First-principles data

crystal, symmetry, case, functional, remark, result
SbBO3, P-1, "sheet, 2 layers", HSE06+D3(BJ), -, ionization energy 6.6 eV
TaZr2Se6, "R-3, no. 148", "freestanding sheet, 1 ML", rVV10, "doubtful: the average over energy may be far from the value at the Fermi level itself, and can even change the other way", density of states within about 0.2 eV of the Fermi level 0.459 states/eV per atom
Co3Ir3W2, "P-6m2, no. 187", -, OFR2, doubtful: it includes the strain energy of another functional's geometry, formation energy -0.2 eV per atom
NaCl-type tin selenide, -, "Br_Se, 1 out of 16", LDA, doubtful, substitution energy -0.2 eV